Computed values

## splitting of chemisorbed MoOI$_3$ into adsorbed MoI$_3$ and an oxygen adatom on Si-terminated MoSi$_2$(112) with the tetragonal structure
harmonic transition-state theory on RPBE//rev-vdW-DF2 results
remark: the saddle has no imaginary mode on a rigid slab; further bonds break past the saddle
log10 of the forward rate constant in s⁻¹ (200 °C): 11.6
log10 of the forward rate constant in s⁻¹ (300 °C): 11.8
log10 of the forward rate constant in s⁻¹ (400 °C): 11.9
log10 of the backward rate constant in s⁻¹ (300 °C, per site at unit coverages): 3.6

## the reaction RhF* → Rh* + F* on Rh(111) precovered with 23.8 B per nm², 1.01 nm² cell
harmonic transition-state theory on r2SCAN+rVV10//rev-vdW-DF2 results
remark: the same calculation in rev-vdW-DF2 missed its lab check on clean surfaces' barriers; the surface itself rearranges; a bond is so stretched that an adsorbate may be little more than its pieces; the layer rearranges into a lower form than its reference; the layer has a lower arrangement that the search missed; the saddle has no imaginary mode on a rigid slab; counts from the reactant's rearranged layer; the slab's lower magnetic state isn't used
log10 of the forward rate constant in s⁻¹ (200 °C): 10.6
log10 of the forward rate constant in s⁻¹ (300 °C): 10.9
log10 of the forward rate constant in s⁻¹ (400 °C): 11.2